Calculated properties

With HSE06 ΔSCF on r2SCAN+rVV10 geometries, we obtain for an O atom (bonded to Mo, and to Ta of the surface) of intact adsorbed MoO2Cl2 on a-Ta₂O₅ with OH coverage of 4.7 nm⁻² (surface coverage 0.79 nm⁻²) (remark: not checked against measurements; one small patch, and a learned potential made the glass; the surface is metastable, as it has a lower form) an O 1s binding energy shift relative to O bonded to Mo in gas-phase MoO₂Cl₂ of -2.72 eV.
With r2SCAN, we obtain for a Ga atom (bonded to 4 O; 3.39 Å from the defect) at interstitial H (charge +1; as a hydroxyl; nearest metals Zn at 2.4 Å, In at 2.7 Å, In at 2.7 Å, Zn at 2.9 Å and Zn at 3.0 Å) in amorphous In-Ga-Zn-O (In:Ga:Zn = 2:1:3) (remark: not checked against measurements; a learned potential made the glass; without the cell's charged background, about 0.2 eV higher per unit of positive charge; with the core hole its sign may differ) an initial-state gallium 1s core-electron binding energy minus its mean value in the film without defects of 0.08 eV and a Ga 1s binding energy shift in the initial-state approximation, relative to the same atom without the defect of 0.08 eV.
With PBEsol on rescaled r2SCAN geometries, we obtain for an isolated [21̄1̄0] wire in vacuum, 0.87 nm in diameter, of Ti (P6₃/mmc, no. 194) (10 atoms per unit cell, T = 300 K, transport along the wire axis) (remark: not checked against measurements; functionals differ widely on its moments) a ballistic electrical conductance for a chemical potential shift of -0.2 eV of 6.28 G₀, a ballistic electrical conductance for a chemical potential shift of -0.1 eV of 6.72 G₀, a ballistic electrical conductance for a chemical potential shift of +0.1 eV of 8.10 G₀ and a ballistic electrical conductance for a chemical potential shift of +0.2 eV of 7.75 G₀.
Calculations on the etch step (*N)2(*NH)SiCl + H2O(g) → (*N)2SiCl(OH)···*NH2 (H2O adding across the Si-N back bond (to *NH)) on Cl/NH-terminated β-Si₃N₄(0001) (6.0 Cl/nm², 6.0 NH/nm²) (simulation cell of 1.50 nm²) with HSE06-D3(BJ)//r2SCAN+rVV10 (remark: r2SCAN+rVV10 missed its lab check on barriers) yield a reaction barrier measured from the adsorbed initial state of 1.77 eV and a ΔE‡ measured from the separated reactants of 1.61 eV.
With HSE06 + one-dimensional multiphonon theory, we obtain for an Au-on-Zr substitution in monoclinic ZrO₂ (P2₁/c, no. 14) (overall spin moment 1 μB when the defect charge is -2, 0 μB when it is -3, metastable arrangement when it is -3) (remark: depends on where the coupling is taken; such values missed their lab check badly, and real capture can be far faster) an electron capture cross section by direct multiphonon emission at 300 K for the defect in charge state -2 of 7.6e-18 cm², an electron capture cross section by direct multiphonon emission at 150 K for the defect in charge state -2 of 5.1e-19 cm², an electron capture cross section by direct multiphonon emission at 450 K for the defect in charge state -2 of 2.7e-17 cm², an electron capture coefficient C_n at 300 K by direct multiphonon capture, initial charge state -2 of 5.1e-11 cm³/s and an activation energy of the electron capture cross-section near 300 K, charge state -2 of 0.09 eV.
With RPBE + harmonic transition-state theory on rescaled rev-vdW-DF2 geometries and vibrations, we obtain for inward transport of atomic fluorine at the PtSi (011) facet terminated by silicon (cell axes with b < a < c, weakest-bound atom of 5.1 F/nm² adsorbed (4 per cell), the other adatoms kept on the surface, from the most stable surface site into the most stable site within the top 2.37 Å) (remark: not checked against measurements; the saddle leads to a state with a displaced host atom) a log₁₀(k/s⁻¹) at 200 °C of -37.4, a log₁₀(k/s⁻¹) at 300 °C of -28.8 and a log₁₀(k/s⁻¹) at 400 °C of -22.7.
With transition-state theory on RPBE with PBEsol's prefactor, we obtain for a single Ag adatom at an A step (with a square microfacet) of Pt(111) (remark: the same calculation in r2SCAN+rVV10 missed its lab check on barriers) a hop frequency per pathway along the bottom of the step at 25 °C of 2.8e+07 s⁻¹, a hop frequency per pathway along the bottom of the step at 100 °C of 2.9e+08 s⁻¹, a hop frequency per pathway along the bottom of the step at 250 °C of 4.3e+09 s⁻¹ and a hop frequency per pathway along the bottom of the step at 400 °C of 1.9e+10 s⁻¹.
With binary-encounter-Bethe (BEB) theory on Hartree-Fock orbitals with an ωB97M-V threshold, we obtain for gaseous B(vinyl)2 (name: divinylboron) (remark: this method missed its lab check) a maximum of the total ionization cross section σ_ion(E) for electron collisions of 11.8 Å².
Calculations on diffusion of the interstitial H along the Σ3 (112)[1-10] symmetric tilt grain boundary in fluorite CoSi2 with RPBE (remark: not checked against measurements) yield a segregation energy relative to the same defect in bulk CoSi₂ (negative = favourable) of -0.43 eV.
With PBEsol, we obtain for the band of the bend of GeH bonded to three Ge (10 modes per cell) at the reacting site before the step Ge-H* + Hf(NMe2)4 → Ge-Hf(NMe2)3* + HNMe2 on Ge(111) slab with a single H atom adsorbed on every top-layer atom (in-plane cell area of 1.2 nm²) an intensity-weighted band centre (harmonic) of 541 cm-1.
With PBEsol, we obtain for Pca2₁ ZrO₂ with 3.12% V on cation sites and 1.56% N on anion sites (zero external stress, one special quasi-random Zr₃₁VO₆₃N cell, domain-wall-free switching with interchange of the spacer and polar layers) (remark: the same calculation in r2SCAN+rVV10 missed its lab check; real films switch at far lower fields) an intrinsic coercive field for forward switching, from the steepest slope of the energy path of 9.6 MV/cm and a theoretical intrinsic coercivity from the steepest slope of the polarization-reversal path, backward of 8.3 MV/cm.
Calculations on the CHCCHCHCHCC/Rh(100) adsorption system with r2SCAN+rVV10//rev-vdW-DF2 (remark: the same calculation in rev-vdW-DF2 missed its lab check) yield an E_form using CH₄ gas and H₂ gas as references of 6.54 eV.
With PBEsol, we obtain for non-polar orthorhombic (Pbcn) HfO2 with Ca on 3.12% of the cation sites and Ta on 6.25% of the cation sites (stress-free, one quasi-random Hf29Ta2CaO64 cell) (remark: not checked against measurements) an energy difference from the polar Pca2_1 phase, E − E(Pca2_1) of 58.3 meV per formula unit.
With ωB97M-V//ωB97X-D3(BJ), we obtain for the gas-phase reaction W(CO)₅(NH₃)⁻ (weakly bound complex) → W(CO)₅⁻ + NH₃ (remark: not checked against measurements) a reaction energy for dissociation at 0 K of 0.17 eV.
Calculations on the splitting of the Ge-Ge bond by HF under aqueous conditions in the GeH₂(GeH₃)-GeH₃ cluster representing germanium (6 extra explicit H2O, [etchant] = 1 M, direct, adduct-free alternative to the lowest pathway found) with ωB97M-V/SMD//B3LYP-D4 (remark: this method missed its lab check; rough, as a constrained structure stands in for a saddle; ωB97M-V's barriers for Ge and SiGe are far above those from measured etch rates) yield a Gibbs energy of activation at 25 °C taken as the largest increase from the reactants or any preceding minimum of 157.1 kJ mol⁻¹.
Calculations on polar orthorhombic (Pca21) ZrO2 with Nd on 6.25% of the cation sites and compensating vacancies on 1.56% of the O sites (clamped to the polar phase's (111) plane at 0% biaxial strain, in its own lowest orientation, one quasi-random Zr30Nd2O63 cell) with r2SCAN+rVV10 (remark: not checked against measurements) yield a shortest axis of the pseudocubic unit cell of 5.085 Å, an intermediate edge length of the pseudocubic cell of 5.127 Å and a longest pseudocubic lattice parameter of 5.290 Å.